DFT results

According to r2SCAN+rVV10 shifted to the HSE06 gap, monoclinic SiS2 in P21/c, No. 14 has an index of refraction at 589 nm along a principal axis tilted 21° from a of 2.13, a refractive index along the b axis at 589 nm of 2.24 and a 589 nm refractive index for polarization 32° off the c-axis of 2.24.
At the r2SCAN+U level, Ba3MnGe2O8 in P-3m1 shows a formation energy of -2.62 eV atom⁻¹.
According to r2SCAN meta-GGA, monoclinic Nb2V4Au3C3 in C2/c, No. 15 has a 2p orbital population per C atom (occupied states) of 3.3 and a centroid of the occupied C 2p PDOS (E_F = 0) of -4.53 eV.
At the r2SCAN meta-GGA level, monoclinic Sc3Rh2Ge4 in C2/m, No. 12 shows a (ρλ)_max (worst transport axis) of 40.9 ×10⁻¹⁶ Ω m².
According to r2SCAN meta-GGA, V2Ni9Si in P4/mmm has a Fermi-level DOS projected onto V 3d orbitals (per eV per V atom) of 2.02, a Fermi-level DOS projected onto Ni 3d orbitals (per eV per Ni atom) of 0.54 and a Fermi-level DOS projected onto Si 3p orbitals (per eV per Si atom) of 0.42.
At the r2SCAN+rVV10 level, triclinic C12H34N2Nd2O26P4 in P-1, No. 2 shows a hole effective mass along [011] of 22 mₑ.
At the r2SCAN+rVV10 level, the Mössbauer signal from 119Sn nuclei in monoclinic MgSnSb in Cm, No. 8 shows a mean IS (vs. CaSnO3 or SnO2) of 2.11 mm/s.
At the r2SCAN meta-GGA level, trigonal KGaPH in P3m1, No. 156 shows a convex hull distance ΔE_hull of 0.0 meV/atom, an E_coh of 2.85 eV atom⁻¹ and a density ρ of 2.94 g cm⁻³.
At the HSE06 hybrid DFT level, rhombohedral Y5BiSb4 in R-3m, No. 166 shows a calculated energy gap including spin-orbit interaction of 0.00 eV.
At the r2SCAN+rVV10 level, PdSe2 in Cmce shows a plasma energy of 2.73 eV, an rms band velocity at the Fermi level of 4.46 ×10⁵ m/s, a ρ·λ of 31.1 ×10⁻¹⁶ Ω m², a plasma frequency along the direction where it is lowest of 2.06 eV, a maximum plasma energy ħω_p of 3.15 eV and a ρ × λ (best axis) of 24.0 ×10⁻¹⁶ Ω m².
According to r2SCAN+U, trigonal Rb3Hg2NiF9 in P-3m1, No. 164 has a magnetic moment of 0.00 μB per atom.
According to r2SCAN meta-GGA, orthorhombic Hf6Co2Pt in Immm, No. 71 has a Fermi-level DOS projected onto Hf 5d orbitals (per eV per Hf atom) of 0.67, a Fermi-level DOS projected onto Co 3d orbitals (per eV per Co atom) of 0.32 and a Fermi-level DOS projected onto Pt 5d orbitals (per eV per Pt atom) of 0.18.